According to r2SCAN, rhombohedral Nb3ZrSe8 [#166] ((0001) plane strained biaxially by +2.4%) has a density of states within about 0.4 eV of the Fermi energy of 0.568 states/eV per atom.

According to PBEsol+SOC, tetragonal Pb4Fe [#124] (lattice parameters set to FeSn4 values) has a density of states within about 0.4 eV of the Fermi energy of 0.666 states/eV per atom, a largest single-site spin moment (m_max) of 1.287 Bohr magnetons and a max. abs. orbital moment on a single atom of 0.169 Bohr magnetons.